DFT results

## BeSrAsH (P4/nmm, #129), neutral O in an interstitial position (Oᵢ), 32 atoms per supercell
r²SCAN results
largest displacement magnitude among host-lattice atoms: 1.114 Å

## Zn₂Cu₃Mg (P6₃/mmc, #194), (101̄0) face, 3.6 Å thick film
HSE results
remark: doubtful
electronic density of states near the Fermi level (within about 0.2 eV): 0.271 states/eV per atom